1. AcF₆LiNi (P312): r2SCAN+U Ni–F nearest-neighbor distance 2.00 Å, Li–F nearest-neighbor distance 2.02 Å, Ac–F nearest-neighbor distance 2.44 Å
2. C₁₄H₈ClCrHgNO₃ (P2₁): r2SCAN+rVV10 Hg–Cl nearest-neighbor distance 2.33 Å